Computed values

Crystal, Symmetry, Theory, Incompressibility [GPa]
TiAl3-type Pd3In, I4/mmm, HSE, 153